{"formula": "SiMe3(NEt2) adsorbed on amorphous SiO2 with 2.1 OSiMe3 and 2.1 OH per nm²", "case": "adsorbed without dissociation, 0.69/nm²", "xc": "r²SCAN+rVV10", "remark": "not checked against measurements; one small patch, and a learned potential made the glass; the surface is metastable, as it has a lower form", "E_ads (negative for stable adsorption) [eV]": -0.66}